Crystal, Symmetry, Case, Theory, Remark, Result, experiment
β-diniobium carbide, -, "lanthanum incorporated on the niobium sublattice (La_{Nb}), 1/18 substitution", rev-vdW-DF2, -, average DOS within approximately ±0.4 eV of the Fermi level 0.581 states/eV per atom, -
In2LaSc2YZn2, "P-4m2, tetragonal", -, r2SCAN meta-GGA, -, theoretical band-gap energy 0.0 eV, -
AgGaSSe, "I212121, orthorhombic", "antimony incorporated on the selenium sublattice (Sb_{Se}), 10% Sb-doped", r2SCAN meta-GGA, -, total spin magnetic moment of the cell 1 μB; highest spin moment of any atom 0.247 μB, -
BaAuBiSe3, P21/m, "(010) surface, 4.2 Å film", r2SCAN meta-GGA, "doubtful: the cells may differ in a second way, such as a distortion that only some of them made, so their differences needn't come from the stated change", E_vac − E_CBM 3.2 eV, -
Ti3Al (trititanium aluminide), "P63/mmc, hexagonal", "(10-11) surface plane, 13.5 Å thick", HSE06 hybrid DFT, -, specific surface energy 2.3 J/m², -
BaSrSi, Pnma, -, PET-OMat-S+D3(BJ) (machine-learned potential), -, volume per atom 35 Å3/atom, -
CN3Ti2V2, "R-3m, rhombohedral", -, MACE-MPA-0 (machine-learned potential), -, B0 268 GPa, -
CoSeBr, Pmmn, "sheet, 1 layer", r2SCAN meta-GGA, doubtful, electron spin polarization in an energy window around EF 34.25 %, -
barium arsenide Ba2As, "Fm-3m, cubic", "neutral missing arsenic atom (V_{As}), arsenic-rich, 24 atoms/cell", r2SCAN meta-GGA, -, formation enthalpy 4.1 eV, -
GeS2 (germanium disulfide), "I-42d, tetragonal", -, r2SCAN0, -, theoretical widest band gap in the vicinity of the Fermi level 4.623 eV; theoretical occupied-unoccupied gap 4.623 eV, GeS2 (phase not stated): band gap = 3.4 eV
Ta-W-Mo compound Ta6W5Mo, "Immm, orthorhombic", -, DFT (PBEsol), -, formation enthalpy -0.1 eV atom⁻¹, -
GaSb (gallium antimonide), "R-3m, rhombohedral", "(0001) surface plane, 14.2 Å thick", DFT (PBEsol), -, specific surface energy 0.7 J/m², -